Calculated properties

Calculations on SnVS3Se (space group P3m1) with PBE+D3(BJ) yield a cell volume per atom of 19.3 Å³/atom.

Calculations on spinel Y2CdS4 (biaxial ε∥ = -1.5%, (001) plane) with GLLB-SC yield a calculated direct band gap of 2.478 eV.

With GGA-PBEsol, we obtain for Ge2NPO (space group Cc, monoclinic) ((001)-plane biaxial strain: +3.6%, cell clamped out of plane) (remark: doubtful) a harmonic average of the effective mass of holes over crystal directions of 2.047 m_e and an elastic strain energy of 14.66 meV per atom.

Calculations on tetragonal copper(I) iodide (-1% axial strain in the [110] direction) with r²SCAN+rVV10 yield a softest optical mode frequency at q = 0 (negative if unstable) of -31.22 cm-1.

Calculations on InGa2As2Sb (space group Imm2, orthorhombic) with r²SCAN yield a cell volume per atom of 26.5 Å³/atom.

Calculations on BaZnC2O6 (space group R-3m, rhombohedral) with PBEsol+D3(BJ) (remark: without LO-TO splitting) yield a highest Γ-point phonon frequency of 1434 cm-1.

With HSE06@PBE, we obtain for Cs2BaSnI6 (space group P4/m) (+1% biaxial strain in the (001) plane) a calculated direct band gap of 2.219 eV.

Calculations on NaCa2Ta3O10 (space group P4/mmm, tetragonal) with r²SCAN (remark: doubtful) yield a harmonic average of the effective mass of holes over crystal directions of 2.128 m_e.

Calculations on GeSi3O8 (space group C2/m, monoclinic) (biaxial ε∥ = -0.8%, (001) plane) with rigid-ion Morse (force field) yield a softest optical mode frequency at q = 0 (negative if unstable) of 208.3 cm-1.

Calculations on strontium titanate (SrTiO3) (space group P4mm, tetragonal) (biaxial ε∥ = +1.6%, (001) plane) with GGA-PBEsol (remark: doubtful) yield a smallest first-neighbour distance of strontium of 2.749 Å.

Calculations on Al4P2AsSb (space group Cm) (-1.5% uniaxial strain along [010]) with GGA-PBE yield a calculated direct band gap of 0.791 eV.

With GFN1-xTB (tight binding), we obtain for a sheet of C (+2.4% biaxial strain in its plane) an elastic strain energy of 42.25 meV per atom and a mean in-plane 2D stress (positive = tensile) of 10.19 N/m.

Calculations on Pb2HfRuO6 (space group I4/m, tetragonal) with MACE-MPA-0 (machine-learned potential) yield a cell volume per atom of 13.5 Å³/atom.

Calculations on dhcp Al (space group P63/mmc) with optB88-vdW yield a near-Fermi-level density of states (DOS, window half-width ≈ 0.2 eV) of 0.432 states/eV per atom and a Fermi-surface average of vF of 12.51 10⁵ m/s.

Calculations on SnSSe (space group P3m1, trigonal) (same cell size and shape as GeSSe) with LDA yield a VRH shear modulus G of 35.78 GPa, a Young's modulus (Voigt–Reuss–Hill average) of 93.48 GPa, an elastic stiffness c11 of 207.2 GPa, an elastic stiffness c12 of 72.24 GPa, an elastic stiffness c13 of 40.03 GPa and an elastic stiffness c33 of 85.93 GPa.

Calculations on ScBN2 (space group Pna21, orthorhombic) with GGA-PBE yield a crystal density of 3.746 g/cc, a mean distance to the closest neighbouring atom of 1.697 Å, a cell parameter a of 5.003 Å, a unit-cell edge length b of 6.410 Å, a unit-cell parameter c of 4.632 Å and an average distance from the B site to its 4 nearest neighbors of 1.612 Å.